First-principles data

compound  symmetry  functional  result
alpha-gadolinium metaborate  -  DFT (r2SCAN)  n(Gd 5d) per atom summed over filled states 1.1; occupied Gd 5d band center relative to the valence band maximum -3.20 eV; n(Gd 4f) per atom summed over filled states 7.1; occupied Gd 4f band center relative to the valence band maximum -2.64 eV; n(B 2p) per atom summed over filled states 1.1; occupied B 2p band center relative to the valence band maximum -5.52 eV
Ba2Pb(AsO4)2  R-3m, #166  DFT (r2SCAN)  n(Ba 5p) per atom summed over filled states 5.9; occupied Ba 5p band center relative to the valence band maximum -10.47 eV; n(Pb 6s) per atom summed over filled states 1.9; occupied Pb 6s band center relative to the valence band maximum -5.20 eV; n(Pb 6p) per atom summed over filled states 0.8; occupied Pb 6p band center relative to the valence band maximum -2.51 eV
PmScS3  Pnma, #62  DFT (r2SCAN)  n(Pm 5d) per atom summed over filled states 1.7; n(Sc 3d) per atom summed over filled states 1.6; n(S 3p) per atom summed over filled states 4.8; occupied S 3p band center relative to the valence band maximum -2.12 eV
Ba3ZnSi2  P21/c, #14  DFT (r2SCAN)  n(Ba 5p) per atom summed over filled states 6.0; occupied Ba 5p band center relative to the valence band maximum -13.96 eV; n(Zn 3d) per atom summed over filled states 10; occupied Zn 3d band center relative to the valence band maximum -7.22 eV; n(Si 3p) per atom summed over filled states 4.3; occupied Si 3p band center relative to the valence band maximum -1.13 eV